Computed values

When the reaction MoOF4* → MoOF3* + F* on Mo(110) precovered with 3.6 C2H5 per nm² (1.12 nm² cell) is calculated with harmonic transition-state theory on r2SCAN+rVV10//rev-vdW-DF2 (remark: the same calculation in rev-vdW-DF2 missed its lab check on clean surfaces' barriers; the barrier may be too high, as the path starts above the reactants' lowest state; may be too fast, as any rise to the separated fragments isn't counted), the decadic logarithm of the reactive sticking coefficient at 300 °C in the absence of blocking by the layer is 0.0.
We ran harmonic transition-state theory on RPBE//rev-vdW-DF2 on the reaction Si3H8* → SiH3SiH2* + SiH3* on Si-terminated CoSi2(111) precovered with 6.3 CH2CHCH2 per nm² (supercell area of 1.12 nm²) (remark: the surface itself rearranges; the search may have missed a lower arrangement of the layer; no saddle, and the path may rise further) and found that its decadic logarithm of the reactive sticking coefficient at 300 °C in the absence of blocking by the layer is -29.8.